formula & symmetry & method & remark & energy of formation [eV per atom] \\
\hline
HgGaSSe & R3m, rhombohedral & r²SCAN+D3(BJ) & - & -0.2 \\
Ag$_3$Pt$_5$ & Amm2, orthorhombic & DFT (r2SCAN) & - & 0.0 \\
WNbRuCu & P2/m, monoclinic & DFT (PBEsol) & - & 0.1 \\
TiNbAlC & P-6m2, hexagonal & DFT (PBEsol) & - & -0.7 \\
SnMo$_4$S$_3$Se$_7$ & P3m1, trigonal & DFT (r2SCAN) & doubtful: it includes the strain energy of another functional's geometry & -0.4 \\
Y$_2$PtCu & Fm-3m, cubic & PET-OMAD-S (machine-learned potential) & - & -0.8 \\
Cs$_2$K$_2$ZnSb$_2$ & R-3m, rhombohedral & SevenNet-0 (machine-learned potential) & - & -0.4 \\
La$_4$CuIn$_3$ & Pmm2, orthorhombic & DFT (PBEsol) & - & -0.3 \\